Simulation summary

Cs$_2$I$_6$Th (space group Fm-3m), (111) slab, film thickness 6.9 Å by HSE03 → ionization energy 6.52 eV
Sb4Se5S, sheet by PBEsol (remark: doubtful) → ionization energy 5.25 eV
HgI$_4$SnTl$_2$ (space group C2/m), (010) slab, film thickness 11.6 Å by HSE12s → ionization energy 5.75 eV
MgZn3S4 (space group Cm), (010) surface, 3.8 Å film by HSE06 → ionization energy 7.10 eV